Calculated properties

- Ge(110), with one H on each top Ge atom, etch step (*Ge)(*GeH)2GeH + H2O(g) → (*Ge)(*GeH)2Ge(OH) + H2(g) (H2O replacing H), 1.36 nm² cell: HSE06-D3(BJ)//r2SCAN+rVV10 with a ωB97M-V cluster correction (remark: not checked against measurements) adsorption energy before reaction (negative if bound) -0.12 eV, reaction energy (from the separated reactants to the separated products) 0.03 eV, reaction energy (from the separated reactants to the adsorbed products, before desorption) -0.02 eV, desorption energy of the gaseous product 0.06 eV
- amorphous Ga2O3, Ga atom (bonded to 5 O; 3.34 Å from the defect) at an O vacancy holding one H (charge +1; as H on metal; the missing O was bonded to 3 Ga; nearest metals Ga at 1.7 Å, Ga at 1.9 Å, Ga at 2.1 Å, Ga at 3.3 Å and Ga at 3.4 Å): DFT (r2SCAN) (remark: not checked against measurements; a learned potential made the glass; without the cell's charged background, about 0.2 eV higher per unit of positive charge; with the core hole its sign may differ) initial-state Ga 1s binding-energy shift (relative to its element's mean in the defect-free film) 0.07 eV, initial-state Ga 1s binding-energy shift (relative to the same atom without the defect) 0.01 eV